r2SCAN on HSE06 geometries run on wurtzite AlN, V(N)–Be(Al) complex, charge +1, spin 1/2, about Cs symmetry, nucleus: N with 4 Al at 1.85 to 1.91 Å, 1.85 Å from the atom with the most spin, mean of 2 alike finished: ¹⁴N nuclear quadrupole coupling constant = 0.52 MHz, spin density integrated over the atom's Voronoi cell = 0.029 electrons